Task: estimate the r2SCAN result for Mn7CoGa2 [Pmn21].
Answer: ρ 6.93 g/cm3, atomization energy per atom 3.40 eV per atom and density of states at the Fermi level 0.56 per eV per atom

Task: estimate the r2SCAN result for MgO3Th [R3c, rhombohedral].
Answer: formation energy per atom -3.54 eV per atom

Task: estimate the DD-r2SCANH with spin-orbit coupling result for niobium tetrabromide (NbBr4) [C2/m, monoclinic].
Answer: minimum direct energy gap less the fundamental gap with the dielectric-dependent hybrid DD-r²SCANH 0.04 eV

Q: What does r2SCAN give for FeNiO6Ra2 [R-3m, rhombohedral] (remark: the magnetic order is undecided)?
A: The magnetization M is 0.40 μ_B/atom.